Computed values

monoclinic Y₂PdZn intermetallic (P2₁/m, monoclinic) | r²SCAN | minimum palladium–zinc bond distance d_min 2.84 angstrom | minimum yttrium–palladium bond distance d_min 2.87 angstrom
tetragonal Sr₅Ga₂Ge (strontium gallium germanide) (I4/mcm, tetragonal) | r²SCAN | DOS at the Fermi level 0.48 per eV per atom
tetragonal Ni₉CuAl₂ intermetallic (P4/mmm, tetragonal) | r²SCAN | L* 84 | a* (CIELAB colour) -1 | CIELAB yellow-blue coordinate b* 1 | CIE 1976 a,b chroma 1
hexagonal CaInGa intermetallic (P6̄m2, hexagonal) | r²SCAN | C11 108 GPa | C12 38.8 GPa | C13 20.5 GPa | C33 81.1 GPa | C44 49.6 GPa